crystal	system	functional	remark	result
a-In–Ga–Zn–O with cation ratio In:Ga:Zn = 3:1:1	O atom (neighbours Ga at 1.86 Å (which has 5 O), Ga at 1.90 Å (4 O), In at 2.05 Å (5 O); 2.48 Å from the defect) at an O vacancy holding one H (charge +1; as H on metal; the missing O was bonded to 3 In and 1 Ga; nearest metals Ga at 1.7 Å, In at 2.3 Å, In at 2.6 Å, In at 2.7 Å and In at 3.3 Å)	r2SCAN	not checked against measurements; a learned potential made the glass; without the cell's charged background, about 0.2 eV higher per unit of positive charge; with the core hole its sign may differ	initial-state chemical shift of the O 1s binding energy from its mean in the defect-free film -0.22 eV; initial-state oxygen 1s core-electron binding energy minus that of the same atom without the defect -0.44 eV
a-InGaZnO₄ model prepared by cooling at 3 K/ps	O atom (bonded to 1 In, 2 Ga and 1 Zn; 2.96 Å from the defect) at interstitial H (charge -1; as H on metal; nearest metals Zn at 1.6 Å, Zn at 1.8 Å, Ga at 2.8 Å, Ga at 3.0 Å and In at 3.1 Å)	r2SCAN	not checked against measurements; a learned potential made the glass; usually not the lowest form at this charge; without the cell's charged background, about 0.2 eV higher per unit of positive charge; with the core hole its sign may differ	initial-state chemical shift of the O 1s binding energy from its mean in the defect-free film 0.36 eV; initial-state oxygen 1s core-electron binding energy minus that of the same atom without the defect 0.07 eV
amorphous Ga₂O₃	O atom (bonded to 3 Ga; 2.69 Å from the defect) at an O vacancy holding two H (charge +2; as one H on metal and a hydroxyl; the missing O was bonded to 3 Ga; nearest metals Ga at 1.8 Å, Ga at 1.9 Å, Ga at 2.2 Å, Ga at 2.8 Å and Ga at 2.9 Å)	r2SCAN	not checked against measurements; a learned potential made the glass; without the cell's charged background, about 0.2 eV higher per unit of positive charge; with the core hole its sign may differ	initial-state chemical shift of the O 1s binding energy from its mean in the defect-free film 0.68 eV; initial-state oxygen 1s core-electron binding energy minus that of the same atom without the defect 0.63 eV
a-In–Ga–Zn–O with cation ratio In:Ga:Zn = 4:1:1	O atom (neighbours Zn at 2.08 Å (which has 4 O), In at 2.09 Å (6 O), In at 2.11 Å (5 O), In at 2.21 Å (6 O)), undefected host, quenched structure no. 3	r2SCAN	not checked against measurements; a learned potential made the glass	initial-state chemical shift of the O 1s binding energy from its mean in the defect-free film 0.14 eV
a-InZnO (In:Zn = 1:5)	O atom (bonded to 4 Zn; 3.73 Å from the defect) at an O vacancy (charge +2; the missing O was bonded to 4 Zn; nearest metals Zn at 1.7 Å, Zn at 2.1 Å, Zn at 2.9 Å, Zn at 2.9 Å and Zn at 3.0 Å)	r2SCAN	not checked against measurements; a learned potential made the glass; without the cell's charged background, about 0.2 eV higher per unit of positive charge; with the core hole its sign may differ	initial-state chemical shift of the O 1s binding energy from its mean in the defect-free film -0.29 eV; initial-state oxygen 1s core-electron binding energy minus that of the same atom without the defect -0.36 eV
amorphous In-Ga-Zn oxide (In:Ga:Zn = 1:1:2)	O atom (bonded to 2 In and 2 Zn; 2.88 Å from the defect) at interstitial H (charge +1; as a hydroxyl; nearest metals Zn at 2.4 Å, Zn at 2.6 Å, Zn at 2.9 Å, In at 2.9 Å and In at 3.4 Å)	r2SCAN	not checked against measurements; a learned potential made the glass; without the cell's charged background, about 0.2 eV higher per unit of positive charge; with the core hole its sign may differ	initial-state chemical shift of the O 1s binding energy from its mean in the defect-free film 0.81 eV; initial-state oxygen 1s core-electron binding energy minus that of the same atom without the defect 0.31 eV
a-In–Ga–Zn–O with cation ratio In:Ga:Zn = 10:1:1	O atom (bonded to 3 In; 3.28 Å from the defect) at an O vacancy (charge 0; the missing O was bonded to 2 In and 1 Zn; nearest metals In at 1.7 Å, In at 1.9 Å, Zn at 2.1 Å, In at 3.4 Å and In at 3.5 Å)	r2SCAN	not checked against measurements; a learned potential made the glass; it may ionize in a larger cell; with the core hole its sign may differ	initial-state chemical shift of the O 1s binding energy from its mean in the defect-free film -0.06 eV; initial-state oxygen 1s core-electron binding energy minus that of the same atom without the defect -0.07 eV
a-In–Ga–Zn–O with cation ratio In:Ga:Zn = 1:4:1	O atom (bonded to 4 Ga; 3.02 Å from the defect) at interstitial H (charge +1; as a hydroxyl; nearest metals Ga at 2.4 Å, Ga at 2.5 Å, Ga at 2.6 Å, Ga at 2.6 Å and In at 2.7 Å)	r2SCAN	not checked against measurements; a learned potential made the glass; without the cell's charged background, about 0.2 eV higher per unit of positive charge; with the core hole its sign may differ	initial-state chemical shift of the O 1s binding energy from its mean in the defect-free film 0.28 eV; initial-state oxygen 1s core-electron binding energy minus that of the same atom without the defect 0.17 eV
a-In–Ga–Zn–O with cation ratio In:Ga:Zn = 5:1:3	O atom (bonded to 4 In; 3.70 Å from the defect) at an O vacancy (charge 0; the missing O was bonded to 3 In; nearest metals In at 2.0 Å, Zn at 2.2 Å, In at 2.4 Å, In at 2.5 Å and In at 2.9 Å)	r2SCAN	not checked against measurements; a learned potential made the glass; the structure isn't a minimum in HSE06; it may ionize in a larger cell; with the core hole its sign may differ	initial-state chemical shift of the O 1s binding energy from its mean in the defect-free film -0.01 eV; initial-state oxygen 1s core-electron binding energy minus that of the same atom without the defect -0.08 eV
amorphous In-Ga-Zn oxide (In:Ga:Zn = 4:2:3)	O atom (neighbours In at 2.14 Å (which has 4 O), In at 2.17 Å (6 O), In at 2.37 Å (6 O), In at 2.38 Å (7 O); 2.74 Å from the defect) at an O vacancy holding one H (charge +1; as H on metal; the missing O was bonded to 2 In and 2 Zn; nearest metals Zn at 1.8 Å, Zn at 1.9 Å, In at 2.0 Å, In at 2.6 Å and In at 3.7 Å)	r2SCAN	not checked against measurements; a learned potential made the glass; without the cell's charged background, about 0.2 eV higher per unit of positive charge; with the core hole its sign may differ	initial-state chemical shift of the O 1s binding energy from its mean in the defect-free film 0.34 eV; initial-state oxygen 1s core-electron binding energy minus that of the same atom without the defect 0.44 eV
amorphous In-Ga oxide (In:Ga = 2:1)	O atom (bonded to 1 In and 2 Ga; 2.69 Å from the defect) at interstitial H (charge -1; as a hydroxyl; nearest metals Ga at 2.4 Å, In at 2.5 Å, Ga at 2.6 Å, In at 2.6 Å and In at 2.7 Å)	r2SCAN	not checked against measurements; a learned potential made the glass; metals trap two of the electrons, and in HSE06 such forms are almost never as stable as charge +1; without the cell's charged background, about 0.2 eV higher per unit of positive charge; with the core hole its sign may differ	initial-state chemical shift of the O 1s binding energy from its mean in the defect-free film -0.43 eV; initial-state oxygen 1s core-electron binding energy minus that of the same atom without the defect -0.27 eV
a-InGaO (In:Ga = 1:2)	O atom (bonded to 3 Ga; 3.03 Å from the defect) at an O vacancy (charge 0; the missing O was bonded to 1 In and 2 Ga; nearest metals Ga at 1.6 Å, Ga at 1.7 Å, In at 2.2 Å, In at 3.3 Å and Ga at 3.5 Å)	r2SCAN	not checked against measurements; a learned potential made the glass; with the core hole its sign may differ	initial-state chemical shift of the O 1s binding energy from its mean in the defect-free film 0.58 eV; initial-state oxygen 1s core-electron binding energy minus that of the same atom without the defect -0.06 eV
a-In–Ga–Zn–O with cation ratio In:Ga:Zn = 2:1:2	O atom (bonded to 3 In and 1 Ga; 2.74 Å from the defect) at interstitial H (charge -1; as H on metal; nearest metals In at 1.8 Å, In at 2.0 Å, In at 3.0 Å, Ga at 3.0 Å and Zn at 3.2 Å)	r2SCAN	not checked against measurements; a learned potential made the glass; usually not the lowest form at this charge; without the cell's charged background, about 0.2 eV higher per unit of positive charge; with the core hole its sign may differ	initial-state chemical shift of the O 1s binding energy from its mean in the defect-free film -0.24 eV; initial-state oxygen 1s core-electron binding energy minus that of the same atom without the defect -0.40 eV
HfO₂/SiO₂/Si(001) stack with La doping in the dielectric	model's only O atom bonded to two Si and one Hf in the amorphous SiO2 on the channel's upper face in a stack	PBEsol on HSE06 geometries	atoms' shifts narrowly missed their lab check; one small model of the interface	initial-state O 1s binding-energy shift (relative to the mean line inside the amorphous SiO2 on the channel's upper face) 0.28 eV
a-InZnO (In:Zn = 1:3)	O atom (bonded to 1 In and 3 Zn; 2.72 Å from the defect) at an O vacancy (charge +2; the missing O was bonded to 4 Zn; nearest metals Zn at 2.4 Å, Zn at 2.5 Å, Zn at 2.5 Å, Zn at 2.6 Å and Zn at 2.8 Å)	r2SCAN	not checked against measurements; a learned potential made the glass; without the cell's charged background, about 0.2 eV higher per unit of positive charge; with the core hole its sign may differ	initial-state chemical shift of the O 1s binding energy from its mean in the defect-free film 0.69 eV; initial-state oxygen 1s core-electron binding energy minus that of the same atom without the defect 0.22 eV
amorphous In₂O₃	O atom (bonded to 4 In; 3.37 Å from the defect) at interstitial H (charge +1; as a hydroxyl; nearest metals In at 2.9 Å, In at 2.9 Å, In at 2.9 Å, In at 3.1 Å and In at 3.1 Å)	r2SCAN	not checked against measurements; a learned potential made the glass; without the cell's charged background, about 0.2 eV higher per unit of positive charge; with the core hole its sign may differ	initial-state chemical shift of the O 1s binding energy from its mean in the defect-free film 0.27 eV; initial-state oxygen 1s core-electron binding energy minus that of the same atom without the defect -0.04 eV
a-In–Ga–Zn–O with cation ratio In:Ga:Zn = 5:1:6	O atom (bonded to 2 In and 2 Zn; 2.79 Å from the defect) at interstitial H (charge -1; as H on metal; nearest metals Zn at 1.9 Å, In at 2.0 Å, In at 2.2 Å, Zn at 3.2 Å and Ga at 3.3 Å)	r2SCAN	not checked against measurements; a learned potential made the glass; usually not the lowest form at this charge; without the cell's charged background, about 0.2 eV higher per unit of positive charge; with the core hole its sign may differ	initial-state chemical shift of the O 1s binding energy from its mean in the defect-free film 0.02 eV; initial-state oxygen 1s core-electron binding energy minus that of the same atom without the defect -0.17 eV
a-GaZnO (Ga:Zn = 5:1)	O atom (bonded to 3 Ga; 2.85 Å from the defect) at an O vacancy holding two H (charge +2; as one H on metal and a hydroxyl; the missing O was bonded to 3 Ga; nearest metals Ga at 1.8 Å, Ga at 1.9 Å, Ga at 2.2 Å, Ga at 3.4 Å and Ga at 3.7 Å)	r2SCAN	not checked against measurements; a learned potential made the glass; without the cell's charged background, about 0.2 eV higher per unit of positive charge; with the core hole its sign may differ	initial-state chemical shift of the O 1s binding energy from its mean in the defect-free film 0.83 eV; initial-state oxygen 1s core-electron binding energy minus that of the same atom without the defect 0.24 eV
amorphous In-Ga oxide (In:Ga = 3:1)	O atom (bonded to 4 In; 3.68 Å from the defect) at an O vacancy (charge +2; the missing O was bonded to 3 In; nearest metals In at 2.2 Å, In at 2.3 Å, In at 2.3 Å, In at 3.6 Å and In at 3.6 Å)	r2SCAN	not checked against measurements; a learned potential made the glass; without the cell's charged background, about 0.2 eV higher per unit of positive charge; with the core hole its sign may differ	initial-state chemical shift of the O 1s binding energy from its mean in the defect-free film 0.37 eV; initial-state oxygen 1s core-electron binding energy minus that of the same atom without the defect 0.27 eV
a-In–Ga–Zn–O with cation ratio In:Ga:Zn = 3:1:2	O atom (neighbours Ga at 1.87 Å (which has 4 O), Zn at 1.97 Å (4 O), In at 2.13 Å (5 O)), undefected host, quenched structure no. 5	r2SCAN	not checked against measurements; a learned potential made the glass	initial-state chemical shift of the O 1s binding energy from its mean in the defect-free film -0.15 eV
amorphous In-Ga oxide (In:Ga = 1:1)	O atom (bonded to 1 In and 2 Ga; 3.32 Å from the defect) (the lower in shift of 2 such) at an O vacancy (charge +2; the missing O was bonded to 2 In and 1 Ga; nearest metals In at 2.1 Å, In at 2.7 Å, Ga at 3.0 Å, Ga at 3.1 Å and Ga at 3.2 Å)	r2SCAN	not checked against measurements; a learned potential made the glass; includes a lasting rearrangement of the glass; without the cell's charged background, about 0.2 eV higher per unit of positive charge; with the core hole its sign may differ	initial-state chemical shift of the O 1s binding energy from its mean in the defect-free film 0.21 eV; initial-state oxygen 1s core-electron binding energy minus that of the same atom without the defect 0.44 eV
a-In–Ga–Zn–O with cation ratio In:Ga:Zn = 1:2:1	O atom (bonded to 3 In and 1 Ga; 3.67 Å from the defect) at interstitial H (charge +1; as a hydroxyl; nearest metals In at 2.7 Å, Ga at 2.9 Å, In at 2.9 Å, Ga at 3.2 Å and Ga at 3.3 Å)	r2SCAN	not checked against measurements; a learned potential made the glass; includes a lasting rearrangement of the glass; without the cell's charged background, about 0.2 eV higher per unit of positive charge; with the core hole its sign may differ	initial-state chemical shift of the O 1s binding energy from its mean in the defect-free film 0.15 eV; initial-state oxygen 1s core-electron binding energy minus that of the same atom without the defect 0.00 eV
a-In–Ga–Zn–O with cation ratio In:Ga:Zn = 1:3:6	O atom (bonded to 2 In and 2 Zn; 2.84 Å from the defect) at an O vacancy holding one H (charge +1; as H on metal; the missing O was bonded to 1 In and 2 Zn; nearest metals Zn at 1.9 Å, In at 2.1 Å, Zn at 2.4 Å, Zn at 3.0 Å and Zn at 3.0 Å)	r2SCAN	not checked against measurements; a learned potential made the glass; without the cell's charged background, about 0.2 eV higher per unit of positive charge; with the core hole its sign may differ	initial-state chemical shift of the O 1s binding energy from its mean in the defect-free film 0.04 eV; initial-state oxygen 1s core-electron binding energy minus that of the same atom without the defect 0.16 eV
a-In–Ga–Zn–O with cation ratio In:Ga:Zn = 1:3:2	O atom (bonded to 2 In, 1 Ga and 1 Zn; 3.94 Å from the defect) at interstitial H (charge +1; as a hydroxyl; nearest metals Zn at 2.4 Å, In at 2.5 Å, In at 2.8 Å, Ga at 2.9 Å and Zn at 2.9 Å)	r2SCAN	not checked against measurements; a learned potential made the glass; without the cell's charged background, about 0.2 eV higher per unit of positive charge; with the core hole its sign may differ	initial-state chemical shift of the O 1s binding energy from its mean in the defect-free film 0.41 eV; initial-state oxygen 1s core-electron binding energy minus that of the same atom without the defect 0.19 eV